Computed values

r2SCAN+SOC run on La4Ni2Zn2BC (I4/mmm) (remark: doubtful: the cell and its end members may not have kept one structure) finished: energy of mixing from La2NiZnC and La2NiZnB in the P4/mmm structure = -10.52 meV/atom